Calculated properties

## WMo₆ intermetallic (space group No. 139), (001)-oriented surface, 11.0 Å film
HISS results
computed E_gap: 0.00 eV

## AuBiAs (gold bismuth arsenide) (space group No. 198)
PET-MAD-S 1.6 (machine-learned potential) results
bulk elastic modulus: 76 GPa